{"formula": "Al2BAs3", "sg": "Imm2", "case": "(010) surface, 17.1 Å film", "xc": "optPBE-vdW", "surface energy σ [J m-2]": 1.05}
{"formula": "monoclinic ordered In0.125Ga0.875P0.625As0.375", "sg": "Cm", "case": "neutral As vacancy (site 1 of 3), cell size N_atoms = 32", "xc": "DFT (r2SCAN)", "avg. 1NN radial relaxation around the defect (+ outward, − inward) [angstrom]": -0.136, "maximum host-atom displacement Δr_max [angstrom]": 0.485}
{"formula": "monoclinic Ti6C5F", "sg": "C2/m", "case": "neutral Ti vacancy (site 1 of 2), 36-atom supercell, elemental reference states", "xc": "MACE-MPA-0 (machine-learned potential)", "defect formation enthalpy ΔHf [eV]": 6.01}
{"formula": "Cd2In2O5", "sg": "R3m", "xc": "r2SCAN+D4", "calculated max. energy gap near EF [eV]": 0.635, "calculated E_LUMO − E_HOMO [eV]": 0.635}
{"formula": "Cr3Si", "sg": "Pm-3n", "xc": "HISS", "calculated VBM–CBM gap [eV]": 0.00, "lab value": "band gap 0 eV (A15, metallic, no gap)"}
{"formula": "orthorhombic Mg3ZrPt2", "sg": "Pmc21", "case": "neutral Mg vacancy (next to 8 Mg, 5 Pt and 2 Zr), 24-atom supercell, elemental reference states", "xc": "PET-OMat-S (machine-learned potential)", "defect formation enthalpy ΔHf [eV]": 1.88}
{"formula": "hexagonal ZrNiSi", "sg": "P63mc", "case": "(11-20) facet, 6.0 Å thick", "xc": "DFT (LDA)", "remark": "doubtful: the cells may differ in a second way, such as a distortion that only some of them made, so their differences needn't come from the stated change", "electron work function [eV]": 4.54}
{"formula": "monoclinic Mg6Cd9Bi2Se13", "sg": "Cm", "case": "intermediate pair", "xc": "DFT-PBEsol", "remark": "doubtful: the reference from which the result counts may be unsound", "binding energy Eb of the defect pair (negative for attraction) [eV]": -0.091}
{"formula": "cubic NiAl12", "sg": "Im-3", "case": "(001) facet, 3.7 Å thick", "xc": "HSE12s", "calculated VBM–CBM gap [eV]": 0.00}
{"formula": "orthorhombic ordered InSe0.5S0.5", "sg": "Imm2", "case": "two-dimensional structure, layer count 1", "xc": "HISS", "valence band maximum below the vacuum level [eV]": 7.00}
{"formula": "trigonal CdHg5Te6", "sg": "P3m1", "case": "neutral Te vacancy (site 4 of 6), 36-atom supercell, elemental reference states", "xc": "DFT-PBEsol", "defect formation enthalpy ΔHf [eV]": 1.65}
{"formula": "monoclinic Pb2ZnO2Cl2", "sg": "C2/m", "case": "two-dimensional structure, layer count 1", "xc": "rev-vdW-DF2", "valence band maximum below the vacuum level [eV]": 6.03}
{"formula": "tetragonal Ca2IrCuN", "sg": "P4/mmm", "case": "Sn substitutional on Ir, site fraction 1/6", "xc": "DFT-PBEsol", "density of electronic states g(E) within roughly 0.4 eV on either side of the Fermi level [states/eV per atom]": 0.352}
{"formula": "trigonal Ca2Cu3", "sg": "P-3m1", "case": "(10-10) facet, 10.6 Å thick", "xc": "DFT (r2SCAN)", "average nearest-neighbor distance [angstrom]": 2.573, "film thickness t from the outermost nuclear positions [angstrom]": 9.291, "shortest nearest-neighbor distance [angstrom]": 2.392}
{"formula": "tetragonal PtAu8", "sg": "I4/mmm", "xc": "DFT (r2SCAN)", "lattice parameter a [angstrom]": 8.712, "lattice parameter c [angstrom]": 4.100, "crystallographic density Dx [g/cm³]": 18.90, "average nearest-neighbor distance [angstrom]": 2.884, "shortest nearest-neighbor distance [angstrom]": 2.876}
{"formula": "chalcopyrite CuGaSe2", "case": "Ta substitutional on Ga, site fraction 1/10", "xc": "r2SCAN+D3(BJ)-ATM", "remark": "doubtful: it includes the strain energy of another functional's geometry", "substitution energy [eV]": 1.70}
{"formula": "triclinic ordered Ge3.5Si3.5C", "sg": "P1", "case": "In substitutional on Si (site 2 of 7), site fraction 1/14", "xc": "MS0", "remark": "doubtful: it includes the strain energy of another functional's geometry", "substitution energy [eV]": 1.46}
{"formula": "orthorhombic TaMnNi5Rh", "sg": "Pmmm", "xc": "DFT (r2SCAN)", "density of electronic states g(E) within roughly 0.4 eV on either side of the Fermi level [states/eV per atom]": 0.598, "near-EF spin polarization [%]": -23.62, "largest single-site spin moment (m_max) [μ_B]": 3.817, "excess enthalpy over a mechanical mixture of P4/mmm TaMnRh6 and P4/mmm TaMnNi6 [meV atom⁻¹]": -2.242}
{"formula": "tetragonal ordered InP0.75As0.25", "sg": "P-4m2", "case": "neutral In vacancy (next to 4 P), 32-atom supercell, elemental reference states", "xc": "SevenNet-l3i5+D3(BJ) (machine-learned potential)", "defect formation enthalpy ΔHf [eV]": 2.93}
{"formula": "hexagonal Au5Al", "sg": "P-62m", "xc": "DFT-PBEsol", "remark": "doubtful: the k-mesh, or the interpolation on it, may be too coarse", "density of electronic states g(E) within roughly 0.2 eV on either side of the Fermi level [states/eV per atom]": 0.297}
{"formula": "rhombohedral La8As3PSe4", "sg": "R-3m", "case": "Hf substitutional on La (next to 2 As, 1 P and 3 Se), site fraction 1/16", "xc": "HISS", "density of electronic states g(E) within roughly 0.4 eV on either side of the Fermi level [states/eV per atom]": 0.341}
{"formula": "tetragonal NaLiSeO4", "sg": "I-4", "xc": "SevenNet-0 (machine-learned potential)", "B0 [GPa]": 31}
{"formula": "tetragonal Pt2NiGa", "sg": "P4/mmm", "case": "neutral Pt vacancy, 32-atom supercell, elemental reference states", "xc": "DFT (r2SCAN)", "defect formation enthalpy ΔHf [eV]": 1.56}
{"formula": "rhombohedral MgGd3O", "sg": "R-3m", "case": "Zn substitutional on Mg, site fraction 1/6", "xc": "DFT (r2SCAN)", "substitution energy [eV]": -0.26}